compound	symmetry	system	method	result
Sc4SiGeS2	P2/m	-	HSE12	theoretical band-gap energy 0.00 eV
Sc3Ru2NiSn3	-	(10-10) film, about 13 Å thick (on the ordered crystal's own axes), with Hf for the outermost Sc	HISS+SOC	average DOS within approximately ±0.2 eV of the Fermi level 0.434 states/eV per atom
PbPo	Fm-3m	(001) surface, 9.9 Å film	PET-MAD-S 1.6 (machine-learned potential)	surface energy 0.26 J m⁻²
rhombohedral niobium nitride (Nb3N2)	#167	(10-11) face, 6.5 Å slab	HISS	theoretical band-gap energy 0.00 eV
Ag5Sn	C2/m	-	PET-OMAD-S (machine-learned potential)	V/N 17.7 Å³/atom
tetragonal Ga2SiS (1 1 0) surface	#122	7.8 Å slab	HSE06 hybrid DFT	surface energy 0.70 J m⁻²
monoclinic MgHgZnCdS4	#6	-	HSE06 hybrid DFT	average distance d_avg from Zn to the 4 nearest atoms 2.381 Å; average distance d_avg from Cd to the 4 nearest atoms 2.550 Å
tetragonal Mn-Ni-Zn compound MnNi2Zn	#139	-	PET-OMat-S (machine-learned potential)	bulk modulus 144 GPa